MgRhSb [F-43m] by r²SCAN → wavelength at the reflectance minimum 620 nm, reflectivity at the dip wavelength 44 %
La3Ru4P4 [Immm] by r²SCAN → elastic constant C44 45.3 GPa, elastic constant C55 53.3 GPa, elastic constant C66 78.4 GPa
NiCuAs2 [P-3m1] by r²SCAN → volume 15.0 Å³/atom
Ba2Pd3Sn [R-3m] by r²SCAN → perceptual lightness L* 71, CIE a* -1, b* coordinate in CIELAB colour space 2, CIELAB chroma C* 2
CsRbP3 [Fmmm] by r2SCAN+rVV10 → formation enthalpy -0.59 eV atom⁻¹
NaLiMgCl4 [Imma] by r²SCAN → electron effective mass m_n* (density of states) 0.43 m_e, electron effective density of states (Nc) at 300 K 7e+18 per cm³, gap to the next-higher conduction band 0.68 eV, hole eff. mass 3.3 m_e, hole density-of-states effective mass 8.7 m_e, valence-band effective DOS at 300 K 6.4e+20 per cm³
Pd3CuAl4 [R3] by r²SCAN → orbital-resolved DOS at E_F for Pd 4d (eV⁻¹ per Pd atom) 0.12, orbital-resolved DOS at E_F for Cu 3d (eV⁻¹ per Cu atom) 0.070, orbital-resolved DOS at E_F for Al 3p (eV⁻¹ per Al atom) 0.20
ZrRhAu2 [I4/mmm] by r²SCAN → volume 17.0 Å³/atom
MnNiCu2 [I4/mmm] by r²SCAN → manganese electric field gradient (V_zz) 0.92 ×10²¹ V/m², Mn quadrupolar asymmetry parameter η_Q 0.00, magnitude of C_Q(Mn) 7.31 MHz, highest nuclear quadrupole resonance frequency of manganese 2.19 MHz, nickel electric field gradient (V_zz) -4.09 ×10²¹ V/m², Ni quadrupolar asymmetry parameter η_Q 0.00
LaAl3Ge3 [R-3] by r²SCAN → Drude plasma energy ħΩ_p 0.49 eV, root-mean-square Fermi velocity 2.36 ×10⁵ m/s, figure of merit ρ_0λ 545 ×10⁻¹⁶ Ω m², smallest intraband plasma frequency 0.36 eV, ω_p,max 0.54 eV, product of resistivity and electron mean free path along the most favourable axis 455 ×10⁻¹⁶ Ω m²
Mg5Rh2Ir [I4/mmm] by r²SCAN → density of electronic states at ε_F 0.34 per eV per atom
K2TiO2S [C2/c] by HSE06 → calculated bandgap 3.84 eV